Crystal & System & Theory & Remark & H binding energy, positive when bound, referenced to 2 separate H_i 6.0 Å into a-InGaZnO4, E_F at the VBM of a-InGaZnO4 [eV] & H binding energy, positive when bound, referenced to 2 separate H_i 6.0 Å into a-InGaZnO4, E_F at mid-gap of a-InGaZnO4 [eV] & BE (positive if bound) vs. 2 separate interstitial H 6.0 Å into a-InGaZnO4, E_F set at the a-InGaZnO4 CBM [eV] \\
\hline
V_O + 2 H near the a-SiO2/a-InGaZnO4 interface & 6.4 Å into the a-InGaZnO4 from interface 1 & hybrid DFT (HSE06) & one site in one model; a nearby site is lower; a lower state of another sort isn't counted; a lower structure may be missing; the passivant doesn't stay bonded at the defect; includes a wider rearrangement of the stack; an unsure charge correction; its depth differs with its charge; not checked against measurements & 0.27 & 0.27 & 0.27 \\